Computed values

At the r²SCAN+rVV10 level, an O atom (in CH3O2S; bonded to S, and to 2 Co of the surface) of reacted MeSO3H (split into CH3O2S (on Co) and OH (on Co)) on pristine cobalt (0001) substrate (coverage 1.19 per nm²) (remark: other products may be lower) shows a bond length O-S of 1.56 Å, a shortest bond length O-Co (to the surface) of 2.09 Å, a longest bond length O-Co (to the surface) of 2.25 Å and a height above the adsorbate-free surface's top heavy atom of 1.9 Å.
According to r²SCAN+rVV10, an O atom (in OS; bonded to S, and to Al and Ru of the surface) of reacted SOCl2 (split into OS (on Al and Ru) and 2 × Cl (on Al and Ru)) on clean RuAl(110) surface (coverage 1.00 per nm²) (remark: other products may be lower) has a bond length O-S of 1.72 Å, a bond length O-Al (to the surface) of 1.85 Å, a bond length O-Ru (to the surface) of 2.32 Å and a height above the adsorbate-free surface's top heavy atom of 1.6 Å.
According to r²SCAN+rVV10, an O atom (bonded to S, and to Si of the surface) of intact adsorbed MeSO3H on dried amorphous SiO2 surface with strained, exposed Si and a free OH density of 1.4 nm⁻² (coverage 0.69 per nm²) (remark: one small patch, and a learned potential made the glass; the surface is metastable, as it has a lower form; at best metastable, as a reacted form is lower) has a bond length O-S of 1.50 Å, a bond length O-Si (to the surface) of 1.81 Å and a height above the adsorbate-free surface's top heavy atom of 0.2 Å.
According to r²SCAN+rVV10, an O atom (bonded to S) of intact adsorbed MeSO3H on pristine copper (111) substrate (coverage 1.14 per nm²) has a bond length O-S of 1.42 Å and a height above the adsorbate-free surface's top heavy atom of 4.6 Å.
According to r²SCAN+rVV10, an O atom (bonded to S, and to Si of the surface) of intact adsorbed SOCl2 on bare Si(100), with buckled dimers (p(2×2)) (coverage 0.85 per nm²) (remark: at best metastable, as a reacted form is lower; a bond of the surface opens) has a bond length O-S of 1.62 Å, a bond length O-Si (to the surface) of 1.75 Å and a height above the adsorbate-free surface's top heavy atom of 0.7 Å.